## SiHCl3 adsorbate on Ni-terminated δ-Ni2Si(100) (lattice axes b < a < c)
rev-vdW-DF2 results
remark: this method missed its lab check; some starts fell apart, so it may be short-lived
E_ads (negative if bound): -1.57 eV
formation energy relative to HCl(g), SiH4(g) and H2(g): -3.99 eV

## amorphous multicomponent oxide with In, Ga and Zn cations in a mole ratio of 1:1:4, O atom (neighbours Zn at 1.93 Å (which has 4 O), Zn at 1.95 Å (4 O), Zn at 1.99 Å (4 O), Zn at 2.03 Å (3 O); 2.96 Å from the defect) at an O vacancy (charge 0; the missing O was bonded to 1 In, 1 Ga and 1 Zn; nearest metals In at 1.1 Å, Zn at 1.8 Å, Ga at 2.9 Å, Zn at 3.1 Å and Zn at 3.3 Å)
LAK ΔSCF on r2SCAN geometries results
remark: not checked against measurements; a learned potential made the glass
O 1s XPS binding energy shift vs. the mean over O atoms in the defect-free film: 0.11 eV

## amorphous Al2O3 bearing 7.2 OH groups per square nanometer, C atom (bonded to 3 H and Si; one of 3 alike) of intact adsorbed SiMe3(NMe2), coverage 0.90 per nm²
r2SCAN ΔSCF on r2SCAN+rVV10 geometries results
remark: its lab check passed, but had no case like this; one small patch, and a learned potential made the glass; the surface is metastable, as it has a lower form
C 1s core-level binding energy (CLBE, from the surface's pre-adsorption vacuum level, aligned to one measured peak): 289.70 eV

## gas-phase silyl group transfer between Rh(CH2CHCH2)(CO)2 and SiH4 producing Rh(SiH3)(CO)2 and CH3CHCH2
r2SCAN-D4//ωB97X-D3(BJ) results
remark: not checked against measurements
ΔrH(298 K): 66.9 kJ/mol

## amorphous multicomponent oxide with In, Ga and Zn cations in a mole ratio of 1:3:2, O atom (bonded to 2 Ga and 1 Zn at 1.84 to 2.03 Å), defect-free, quenched sample 7
LAK on r2SCAN geometries results
remark: such values missed their lab check; a learned potential made the glass
C_Q (e²qQ/h) of ¹⁷O: 5.04 MHz

## Ni3Si [Pm-3m], Si_i, having pushed one Ni off its site
r2SCAN + defect scattering theory results
remark: not checked against measurements; less reliable, as a host atom has left its site
specific residual resistivity (dilute limit): 111 μΩ cm per at.%

## an O vacancy with added 2 H near the interface of amorphous SiO2 on amorphous InGaZnO4 (model 2), 1.8 Å into the amorphous SiO2 from interface 2
HISS results
remark: one site in one model; shallow levels aren't counted; the passivant doesn't stay bonded at the defect; its depth differs with its charge
stable charge state at the a-InGaZnO4 VBM: 4 e
stable defect charge for the Fermi level at the bottom of the conduction band of amorphous InGaZnO4: 0.00 e

## C [Fd-3m], N on C's site next to a vacancy of C, in its lowest form at each charge
HSE06 results
algebraically smallest eigenvalue of Pij, the elastic dipole tensor, in the +1 charge state with EF at the valence-band edge (positive if the crystal expands): -8.2 eV
P2 (principal elastic dipole components ordered P1 ≤ P2 ≤ P3, positive = expansive), q = +1, EF = E_VBM: -8.2 eV
largest eigenvalue of the defect force-dipole tensor at charge +1, with the Fermi level at the valence band edge (positive when the defect expands the lattice): 12.8 eV

## tetragonal (P4mm) PbZr0.5Ti0.5O3(001) sandwiched between VO2-terminated SrVO3(001) electrodes under short-circuit conditions, 17 cation planes thick, ending in PbO, ordered alloy, cubic perovskite SrVO3 strained to fit the film, abrupt single-domain model, planes counted from the interface that the polarization points away from
r2SCAN+rVV10 results
remark: not checked against measurements
out-of-plane polar cation–anion displacement δz in cation plane 13: 0.42 Å
out-of-plane polar cation–anion displacement δz in cation plane 14: 0.32 Å
out-of-plane polar cation–anion displacement δz in cation plane 15: 0.42 Å
out-of-plane polar cation–anion displacement δz in cation plane 16: 0.31 Å
out-of-plane polar cation–anion displacement δz in cation plane 17: 0.40 Å

## Pca2_1 HfO2 (001) slab in vacuum (4 cation layers), polar axis c, with 2 H2O taken up on each face per 26 Å² cell
HSE06 on r2SCAN+rVV10 geometries results
remark: not checked against measurements; it may have no barrier to the lower form; sensitive to the arrangement of H; only metastable; the k-mesh can miss a band edge
E_vac − E_CBM(bulk) at the positive polar face: -0.96 eV
χ (bulk CBM, P⁻ surface): -0.16 eV

## amorphous multicomponent oxide with In, Ga and Zn cations in a mole ratio of 1:3:6, O atom (bonded to 1 Ga and 3 Zn at 1.97 to 2.05 Å), defect-free, quenched sample 4
r2SCAN with semicore states results
remark: such values missed their lab check; a learned potential made the glass
C_Q (e²qQ/h) of ¹⁷O: 1.48 MHz

## the aqueous equilibrium [Co(H2O)6]³⁺ ⇌ [Co(OH)(H2O)5]²⁺ + H⁺
ωB97M-V/SMD//B3LYP-D4 with no outer waters and a literature proton hydration energy results
remark: this method missed its lab check; the method's mean absolute error on like measurements is 4.1 log units
pKa value at 25 °C: -7.5
ΔrG⦵(25 °C): -42.9 kJ/mol

## W(110) (clean surface), reaction HfCp(NMe2)3 → C11H22HfN3* + H* (by C-H scission; HfCp(NMe2)3 = (cyclopentadienyl)tris(dimethylamido)hafnium) at a full inhibitor layer of methanethiol (bound by MeSH → CH3S* + ½ H2; 8.1 per nm²), 1.48 nm² cell
r2SCAN+rVV10 results
remark: not checked against measurements
transition-state energy relative to the separated reactants: 2.67 eV
reaction barrier from the adsorbed state: 3.42 eV
increase in TS energy caused by the inhibitor, relative to the uninhibited surface, each at its best site: 5.89 eV

## Al in place of Zr paired with a vacancy of O at the 180° domain wall on (010) in polar orthorhombic (Pca21) ZrO2, with the tetragonal pattern reversed and the polar layers in register, which is locally Pbca, charge +1, defect at (0, 0, 0) and (0.25, -0.25, 0.25) of the non-polar parent's cell, 3-fold O site, one defect per 54 Å² of wall, wall moving with oxygen crossing the cation plane
PBEsol on r2SCAN+rVV10 geometries results
remark: not checked against measurements
total barrier to moving the same area of domain wall with no defect present: 0.650 eV

## diamond cubic Si [Fd-3m], Pd on Si's site, in its lowest form at each charge
r2SCAN results
algebraically smallest eigenvalue of Pij, the elastic dipole tensor, in the +1 charge state with EF at the valence-band edge (positive if the crystal expands): -3.9 eV
P2 (principal elastic dipole components ordered P1 ≤ P2 ≤ P3, positive = expansive), q = +1, EF = E_VBM: -3.0 eV
largest eigenvalue of the defect force-dipole tensor at charge +1, with the Fermi level at the valence band edge (positive when the defect expands the lattice): 5.1 eV

## a 5-layer stack of BN in Ab Ba Ac Ba Ab stacking, sites lettered from the bottom, anions in capitals
r2SCAN+rVV10 results
interplanar spacing across the van der Waals gap between layers 1 and 2 from the bottom: 3.285 Å
interplanar spacing across the van der Waals gap between layers 2 and 3 from the bottom: 3.261 Å
interplanar spacing across the van der Waals gap between layers 3 and 4 from the bottom: 3.261 Å
interplanar spacing across the van der Waals gap between layers 4 and 5 from the bottom: 3.285 Å